Computed values

rev-vdW-DF2 run on the reaction NH2* → NH* + H* on Cu(111) (remark: this method missed its lab check) finished: forward barrier E_a,fwd, referenced to the adsorbed reactant = 1.43 eV
HSE06 on r²SCAN geometries run on amorphous In-Ga oxide (In:Ga = 1:2), Ga atom (neighbours O at 1.85, 1.87 and 1.89 Å; nearest metal In at 2.91 Å; 1.8 Å from the defect) with the most spin in its sphere at an O vacancy (charge +1; the missing O was bonded to 1 In and 2 Ga; nearest metals Ga at 1.8 Å, Ga at 2.0 Å, In at 2.3 Å, In at 3.3 Å and Ga at 3.5 Å) (remark: not checked against measurements; a learned potential made the glass; it may ionize in a larger cell; this method's Ga and In couplings were 30 to 70% too small in two measured radicals; the isotropic part lacks core polarization; this form is never the stable one in HSE06) finished: isotropic hyperfine coupling a_iso of gallium-69 = 2540 MHz, smallest-magnitude principal value of the ⁶⁹Ga hyperfine tensor = 2478 MHz, ⁶⁹Ga hyperfine tensor eigenvalue of second-largest magnitude = 2481 MHz, ⁶⁹Ga HFC tensor principal value of greatest magnitude = 2661 MHz
LAK on r²SCAN geometries run on non-crystalline In–Ga–Zn oxide with [In]:[Ga]:[Zn] = 2:1:2, In atom (with a share of the trapped electrons; neighbours O at 2.20, 2.24, 2.24, 2.32 and 2.39 Å; nearest metal Zn at 2.87 Å; 1.86 Å from the defect) at an O vacancy (charge 0; the missing O was bonded to 2 In, 1 Ga and 1 Zn; nearest metals Zn at 1.5 Å, In at 1.9 Å, Ga at 2.5 Å, In at 2.6 Å and Zn at 3.1 Å) (remark: such values missed their lab check, which had only other elements; a learned potential made the glass) finished: ¹¹⁵In C_Q = 145 MHz, EFG asymmetry parameter η = 0.28
DFT-LDA run on 3-layer stack of α-In2Se3 (fourfold side down) in AbBcA BaAcB AbBcA stacking, site letters run upward through the stack, cations lowercase and anions uppercase (remark: not checked against measurements; rough, as the gap is nearly or fully closed) finished: average electrostatic potential at the atoms of layer 2 relative to those of layer 1 (layers numbered from the bottom) = -690.6 mV, average electrostatic potential at the atoms of layer 3 relative to those of layer 2 (layers numbered from the bottom) = -653.5 mV
rev-vdW-DF2 run on SiH2CH3(ads) → CH3(ads) + SiH2(ads) on W(110) finished: stretched C-Si bond length in the TS geometry (bond breaking) = 2.35 angstrom, imaginary frequency of the transition state (magnitude, rigid slab) = 284 cm-1, net Bader charge of the adsorbate at the transition state = -0.55 e, ΔE_ZPE‡ for the forward reaction = -0.03 eV
HSE06 (partly with r²SCAN force constants) + T-matrix and Boltzmann transport run on wurtzite aluminum nitride, Co on the Al site, defect conc. 1E20/cm3, q = -1, 3 unpaired e⁻, directional avg., excl. free-carrier scattering (remark: the same calculation in r2SCAN missed its lab check on dopants that give free carriers; leaves out scattering by the defect's spin or reorientation) finished: LTC at room temperature with the defect modelled solely by its mass difference ΔM = 217 W/m·K
scalar-relativistic LDA run on isolated neutral S–Pd atom pair, pair energy minus the sum of the isolated-atom energies, lowest state found (remark: not checked against measurements) finished: pair potential V(r) at r = 0.25 Å = 7895.5 eV, pair potential V(r) at r = 0.3 Å = 5231.8 eV, pair potential V(r) at r = 0.35 Å = 3633.7 eV, pair potential V(r) at r = 0.4 Å = 2538.6 eV, pair potential V(r) at r = 0.45 Å = 1814.6 eV, pair potential V(r) at r = 0.5 Å = 1331.8 eV
r2SCAN meta-GGA run on boron nitride (BN) (space group No. 216), Ga on the B site, electrically neutral finished: d(Ga–N) for the 4 closest N atoms = 1.79 angstrom, longitudinal force constant Φ_L(Ga–N) for the 4 N atoms nearest to Ga = 21.9 eV/Å²
RPBE//rev-vdW-DF2 run on adsorbed CCHCHCCCH2CH2CO on Ru(0001) (remark: the same calculation in rev-vdW-DF2 missed its lab check) finished: energy of formation from CH4(g), H2O(g) and H2(g) = 10.05 eV
rev-vdW-DF2 run on clean Si(001)-2×1, band of the symmetric Ge-H stretch of GeH2 bonded to Ge and Si (one mode per cell) at the reacting site after the step Ge2H6(g) → Ge2H5* + H* (at neighbouring atoms of two dimers in one row (bare Si and bare Si)), 2.4 nm² cell (remark: not checked against measurements; the product may have lower forms) finished: IR intensity per cell from the dynamic dipole normal to the surface = 29 km/mol
r²SCAN+rVV10 run on α-cristobalite SiO2(101) surface with 4.9 single silanol groups per nm², band of the umbrella of CH3 bonded to C (mixed with the wag of CH2 bonded to C and N; 3 modes per cell) at the reacting site after the step O-H* + Hf(NEtMe)4 → O-Hf(NEtMe)3* + HNEtMe, cell area 1.6 nm² (remark: not checked against measurements; the product may have lower forms) finished: IR intensity per cell from the dynamic dipole normal to the surface = 6.7 km/mol
r2SCAN meta-GGA run on InGaZnO4 (amorphous, quench rate = 3 K/ps), Ga atom (bonded to 4 O; 3.55 Å from the defect) at an O vacancy holding one H (charge -1; as H on metal; the missing O was bonded to 3 In; nearest metals In at 1.6 Å, In at 2.1 Å, In at 2.2 Å, Ga at 2.9 Å and Ga at 3.5 Å) (remark: not checked against measurements; a learned potential made the glass; metals trap two of the electrons, and in HSE06 such forms are almost never as stable as charge +1; without the cell's charged background, about 0.2 eV higher per unit of positive charge; with the core hole its sign may differ) finished: initial-state ΔBE(Ga 1s) vs. the Ga mean in the defect-free film = -0.29 eV, ΔE_B(Ga 1s, initial state) with respect to the same site in the defect-free cell = 0.11 eV
HSE06 hybrid DFT run on beta-silicon nitride, interstitial Ti atom, M_tot = 1 μ_B at q = -1, M_tot = 0 μ_B at q = -2 (remark: one charge is never the lowest (negative U); a lower electronic state was found; such barriers missed their lab check, and real ones can be far lower) finished: E_b,n (classical, CC diagram, q = -1 before capture) = 0.00 eV, non-radiative electron-capture barrier by Marcus theory, starting from charge state -1 = 0.00 eV
PBE0-D3(BJ)//ωB97X-D3(BJ) run on production of OH⁻ plus ZrO(OH) by dissociative attachment of a free electron to vapor-phase ZrO(OH)2 (remark: not checked against measurements) finished: reaction threshold energy from thermochemistry at 0 K = 3.50 eV
ωB97M-V//ωB97X-D3(BJ) run on gaseous MoO2H, name: hydridodioxomolybdenum finished: ΔE_relax (cation, neutral geometry → rearranged cation geometry) = -1.62 eV, change in anion energy upon geometry optimization from the neutral structure = -0.49 eV
r²SCAN+rVV10 run on a shorted capacitor of wurtzite Al0.67Sc0.33N (0001) between Pt(110) electrodes, 8 cation planes thick, ordered alloy with zigzag chains of the rarer cation, fcc Pt strained to fit the film, abrupt single-domain model, planes counted from the interface that the polarization points away from (remark: not checked against measurements; the electrode is strained by up to 6.5%) finished: PDOS of cation plane 1 at the Fermi level = 0.026 per eV per cation, PDOS of cation plane 2 at the Fermi level = 0.0044 per eV per cation, PDOS of cation plane 3 at the Fermi level = 0.00047 per eV per cation, PDOS of cation plane 4 at the Fermi level = 0.00012 per eV per cation, PDOS of cation plane 5 at the Fermi level = 0.00023 per eV per cation, PDOS of cation plane 6 at the Fermi level = 0.0011 per eV per cation
HSE06 ΔSCF on r²SCAN+rVV10 geometries run on hydroxylated monoclinic HfO2(-111) surface (2.3 terminal OH/nm², 2.3 bridging OH/nm²), Si atom (bonded to O and 3 C) of intact adsorbed SiMe3(OEt), surface coverage 0.76 nm⁻² (remark: not checked against measurements) finished: core-level Si 2p3/2 binding-energy shift (relative to Si bonded to O and 3 C in gaseous SiMe3(OEt)) = 0.18 eV
r²SCAN+rVV10 run on epitaxial Co film lattice-matched in plane to the bare MgO(100) substrate (remark: this method missed its lab check on wetting) finished: −E_ads per atom for the first monolayer, relative to free atoms (positive = bound) = 2.64 eV
r2SCAN meta-GGA run on non-crystalline In–Ga–Zn oxide with [In]:[Ga]:[Zn] = 1:2:1, 12 O atoms (those within 4 Å of the defect) at an O vacancy (charge 0; the missing O was bonded to 3 Ga; nearest metals Ga at 1.6 Å, Ga at 1.6 Å, Ga at 2.4 Å, Ga at 3.2 Å and Zn at 3.4 Å) (remark: not checked against measurements; a learned potential made the glass) finished: initial-state contribution to the mean oxygen 1s binding-energy shift from the same atoms in the absence of the defect = -0.02 eV
r²SCAN + a wind-force scattering model run on zirconium disilicide (ZrSi2) (space group No. 63), migration of a lattice Si atom into a neighboring V_Si site, 3.48 Å hop, Δr = (-0.5, 0.2, 0) in fractional coordinates, Si 4c site (NN Si, 2.39 Å) → Si 4c site (NN Si, 2.60 Å) (remark: this method missed its lab check; the scattering model may not suit this case; the calculated sign isn't robust; its sign is often wrong in transition metals) finished: wind effective valence times resistivity, K, with the current parallel to the atomic jump (negative sign for a wind force along the electron flow) = -12 micro-ohm cm, K (= Z_wind·ρ, j ∥ a, negative along the electron flow) = -140 micro-ohm cm, K (= Z*_w·ρ, I ∥ b, negative along the electron flow) = 38 micro-ohm cm
ωB97M-V//ωB97X-D3(BJ) run on gas-phase ligand exchange Ni(EtCp)2 + AlH3 → NiH(EtCp) + AlH2(EtCp) (remark: not checked against measurements) finished: molar reaction enthalpy Δ_rH at T = 298 K = 78.8 kJ/mol, Gibbs free energy change for the reaction at 100 °C and 1 bar = 60.2 kJ/mol, Gibbs free energy change for the reaction at 200 °C and 1 bar = 54.4 kJ/mol, Gibbs free energy change for the reaction at 300 °C and 1 bar = 48.6 kJ/mol, Gibbs free energy change for the reaction at 400 °C and 1 bar = 42.6 kJ/mol
r²SCAN+rVV10 run on free-standing 2H-WTe2 monolayer with an adsorbed Au atom (remark: not checked against measurements) finished: binding energy of the free neutral atom to the sheet (positive if bound) = 1.31 eV
PBE0-D3(BJ) run on gaseous [Ti(NEtMe)4]2 finished: total dipole moment = 0.00 D, HOMO level = -5.69 eV, calculated HOMO–LUMO gap = 5.27 eV, zero-point energy (ZPE) = 2314.7 kJ/mol, S⦵(298 K) = 1222 J/(mol K), ω of the strongest IR band (harmonic) = 2970 cm-1
RPBE on rescaled r²SCAN geometries run on dinickel silicide (Ni2Si) (space group No. 62), free-standing (010) nanofilm (thickness 0.18 nm), 1 ML, T = 300 K, I ∥ [100] (remark: not checked against measurements) finished: ballistic-limit G/W (chemical potential shift Δμ = -0.2 eV) = 3.59 G₀/nm, ballistic-limit G/W (chemical potential shift Δμ = -0.1 eV) = 3.00 G₀/nm, ballistic-limit G/W (chemical potential shift Δμ = +0.1 eV) = 3.17 G₀/nm, ballistic-limit G/W (chemical potential shift Δμ = +0.2 eV) = 3.39 G₀/nm
HSE06 hybrid DFT run on H interstitial (H_i) near the interface, o-Hf0.5Zr0.5O2(100) on a-Al2O3, on the a-Al2O3 side, 2.5 Å from interface 2, bonds: 1 O at charge +1, 2 Al at charge -1 (remark: one site in one model; this method missed its lab check) finished: isotropic hyperfine coupling constant A_iso of the 1H nucleus with the most spin density, charge state 0 = 1114.8 MHz
r²SCAN+rVV10 run on adsorbate-free Rh(111), Cl atom (bonded to Al, and to Rh of the surface) of intact adsorbed AlMe2Cl, surface coverage 1.01 nm⁻² (remark: partly dissociated, with a bond stretched by over 18%; at best metastable, as a reacted form is lower) finished: r(Cl-Al) = 2.28 angstrom, bond length between adsorbate Cl and surface Rh = 2.44 angstrom, height h above the top non-H atom of the adsorbate-free slab = 2.5 angstrom
PBE0-D3(BJ)/SMD//B3LYP-D4 run on aqueous-phase Si–Si bond scission in the Si(OH)3-SiH3 cluster model of Si through acid hydrolysis by H3O⁺, associative pathway, 3 additional explicit waters, etchant concentration 1 mol/L (remark: this method missed its lab check; probably too high, as the hydronium must stay beside the bond) finished: complexation free energy at 25 °C (reactant complex minus separated reactants) = 21.8 kJ/mol, ΔG at 25 °C from the separated reactants to the first transition state (Si–O bond formation with hydrogen transfer) = 83.7 kJ/mol, Gibbs free energy of the intermediate (adduct) relative to the separated reactants at 25 °C = 79.4 kJ/mol, relative Gibbs energy of TS2 at 25 °C (Si-Si bond cleavage and 3 H transfers, separated reactants = 0) = 138.2 kJ/mol, product-complex free energy at 25 °C, referenced to the free reactants = -55.0 kJ/mol
optB88-vdW//rev-vdW-DF2 run on decomposition of adsorbed Si(CH3)2(CHCH2) to adsorbed Si(CH3)(CHCH2) and adsorbed CH3 on Al-terminated θ-CuAl2(001) (remark: not checked against measurements) finished: reaction energy with each species adsorbed separately = -0.04 eV
B3LYP-D4/C-PCM run on the aqueous cleavage of the Si-O bond of Si(OH)2F-OSi(OH)3 (a cluster model of SiO2) by water (helped by H3PO4), 3 further explicit waters, etchant at 1 mol/L, associative path (remark: this method missed its lab check) finished: free energy rise between the two structures that determine the ωB97M-V barrier (25 °C) = 46.0 kJ/mol
HSE06 on r²SCAN geometries run on non-crystalline In–Ga–Zn oxide with [In]:[Ga]:[Zn] = 2:2:1, Zn atom (bonded to 5 O; 3.95 Å from the defect) at interstitial H (charge -1; as H on metal; nearest metals Ga at 1.6 Å, In at 2.5 Å, Zn at 3.3 Å, Zn at 3.3 Å and In at 3.3 Å) (remark: such values missed their lab check; a learned potential made the glass; usually not the lowest form at this charge) finished: ⁶⁷Zn quadrupolar coupling constant C_Q = 8.0 MHz
LC-ωPBE-D3(BJ)/SMD//B3LYP-D4 with no outer waters run on aqueous conversion of [Sn(OH)2(H2O)4]²⁺ (octahedral, singlet) to [Sn(OH)2(H2O)5]²⁺ (pentagonal bipyramidal, singlet), equation balanced using liquid H2O (remark: not checked against measurements) finished: standard Gibbs free energy change at 25 °C = 19.0 kJ/mol
HSE06 hybrid DFT run on HfO2/SiO2 on s-Si0.75Ge0.25(001) (pseudomorphic to Si), Si atom (bonded to 1 H at 1.50 Å, 2 O at 1.63 to 1.64 Å and 1 Ge at 2.43 Å; bonded to the added H; 0.4 Å into the amorphous SiO2 from the Si0.75Ge0.25/SiO2 interface at the channel's upper face) at interstitial H (charge -1; 1.4 Å into the amorphous SiO2 from the Si0.75Ge0.25/SiO2 interface at the channel's upper face) in a stack (remark: one small model of the interface; the alloy is an ordered stand-in) finished: IAO partial charge on Si in the ground state = 1.14 e